Calculated properties

We ran PBEsol on CdPbSe2 (C2/m) and found that its average bond length from Pb to its 6 closest atoms is 3.013 Å and its average bond length from Cd to its 6 closest atoms is 2.864 Å.
When PbSe2O6 (P21/c, #14) is calculated with r2SCAN, the average bond length from Pb to its 6 closest atoms is 2.170 Å.
When Cd3PbSn2S6 (Pm, #6) is calculated with PBEsol, the average bond length from Pb to its 6 closest atoms is 2.921 Å and the average bond length from Cd to its 6 closest atoms is 2.754 Å.
When Ca2SnPb3Te6 (C2, #5) is calculated with HSE06, the average bond length from Pb to its 6 closest atoms is 3.251 Å and the average bond length from Sn to its 6 closest atoms is 3.203 Å.